{"compound": "6-atom W cluster on α-cristobalite SiO2(101) with 4.9 F per 100 Å²", "system": "lowest-lying isomer found, unreacted with the support", "method": "r2SCAN+rVV10", "remark": "this method missed its lab check; a much lower form may have been missed; rests on an intact structure that is metastable against reacting with the surface", "fragmentation energy into adsorbed clusters of 4 and 2 atoms [eV]": 8.15}
{"compound": "Ta_6 on single-layer MoS2", "system": "lowest-lying isomer found, unreacted with the support", "method": "DFT (PBEsol)", "remark": "the same calculation in r2SCAN+rVV10 missed its lab check; a much lower form may have been missed; rests on an intact structure that is metastable against reacting with the surface", "fragmentation energy into adsorbed clusters of 4 and 2 atoms [eV]": 5.55}